Calculated properties

1. plutonium iodide (PuI$_2$) (P6$_3$mc, #186): r2SCAN+rVV10 calculated whole band gap of the insulating spin 3.66 eV